Computed values

Compound, Space group, Theory, Result
ordered Cu3In0.5Ga0.5, "Pmm2, #25", r²SCAN, ε2^inter(3 eV) 14; ε2^inter(5 eV) 6.5
Ag8Au2Zn, "C2/m, #12", r²SCAN, ε2^inter(3 eV) 2.4; ε2^inter(5 eV) 4.1
Ti8FeRh3, "P4/mmm, #123", r²SCAN, ε2^inter(0.5 eV) 64; ε2^inter(0.75 eV) 54; ε2^inter(1 eV) 36; ε2^inter(1.25 eV) 35; ε2^inter(1.5 eV) 31; ε2^inter(2 eV) 34
La2PtP2, "P63/mmc, #194", r²SCAN, ε2^inter(3 eV) 8.9; ε2^inter(5 eV) 8.1
Mg4NiRh5, "P4/mmm, #123", r²SCAN, ε2^inter(0.5 eV) 69; ε2^inter(0.75 eV) 55; ε2^inter(1 eV) 28; ε2^inter(1.25 eV) 20; ε2^inter(1.5 eV) 18; ε2^inter(2 eV) 17
Au8In2Al, "C2/m, #12", r²SCAN, ε2^inter(0.5 eV) 139; ε2^inter(0.75 eV) 80; ε2^inter(1 eV) 48; ε2^inter(1.25 eV) 30; ε2^inter(1.5 eV) 21; ε2^inter(2 eV) 11
Mg3Ga4Al4, "Immm, #71", r²SCAN, ε2^inter(3 eV) 17; ε2^inter(5 eV) 3.1
La2ZnSi, "Fm-3m, #225", r²SCAN, ε2^inter(0.5 eV) 15; ε2^inter(0.75 eV) 37; ε2^inter(1 eV) 29; ε2^inter(1.25 eV) 51; ε2^inter(1.5 eV) 24; ε2^inter(2 eV) 19
NbPdZn2, "P4/mmm, #123", r²SCAN, ε2^inter(0.5 eV) 38; ε2^inter(0.75 eV) 43; ε2^inter(1 eV) 41; ε2^inter(1.25 eV) 38; ε2^inter(1.5 eV) 22; ε2^inter(2 eV) 11
Sc6RhBi2, "P-62m, #189", r²SCAN, ε2^inter(0.5 eV) 45; ε2^inter(0.75 eV) 33; ε2^inter(1 eV) 30; ε2^inter(1.25 eV) 26; ε2^inter(1.5 eV) 18; ε2^inter(2 eV) 12
Ta5W4Ir, "P4/mmm, #123", r²SCAN, ε2^inter(3 eV) 17; ε2^inter(5 eV) 19
paramontroseite VO2, Pnma, r2SCAN+U, ε2^inter(3 eV) 1.9; ε2^inter(5 eV) 6.1
BaN2F, Pmmn, r²SCAN, ε2^inter(0.5 eV) 17; ε2^inter(0.75 eV) 14; ε2^inter(1 eV) 7.3; ε2^inter(1.25 eV) 2.7; ε2^inter(1.5 eV) 1.4; ε2^inter(2 eV) 0.01
MnAgZn2, "Fm-3m, #225", r²SCAN, ε2^inter(0.5 eV) 12; ε2^inter(0.75 eV) 8.5; ε2^inter(1 eV) 7.6; ε2^inter(1.25 eV) 19; ε2^inter(1.5 eV) 14; ε2^inter(2 eV) 5.7
Ta2BC, "Cmcm, #63", r²SCAN, ε2^inter(3 eV) 19; ε2^inter(5 eV) 12
VRh2Cu, "P4/mmm, #123", r²SCAN, ε2^inter(3 eV) 22; ε2^inter(5 eV) 7.1